Computed values

Formula  Symmetry  Theory  Remark  V/N [A^3/atom]
Hf10ZrTiSn4Ge2  Imm2  SevenNet-0 (machine-learned potential)  -  21.3
La2CoAuC  P4/mmm, no. 123  HSE06  -  20.8
Zr2NbBi  P4/mmm, no. 123  PBEsol  -  21.2
HfTiBi  Pnma, no. 62  r²SCAN  -  21.4
TiNiSi-type MnCoGe  -  PBEsol  -  12.3
ordered Hf0.5Zr2.5Fe4In  C2/m, no. 12  PET-OMat-S (machine-learned potential)  -  15.5
V2Rh2In  I4/mmm, no. 139  PET-MAD-S 1.6 (machine-learned potential)  -  14.7
Sc2Pd2Pb  P4/mbm, no. 127  PBEsol  -  19.0
BaLaCuO4  Fmm2, no. 42  PBEsol  doubtful: it relaxed to a cell whose proportions differ from the given one's by over 8%  13.7
AuAg5  P4/mmm, no. 123  EAM (force field)  -  17.0
FeCoNi5Pt  Immm, no. 71  r²SCAN  -  11.5
MnPtPdNi5  P4/mmm, no. 123  r²SCAN  -  12.2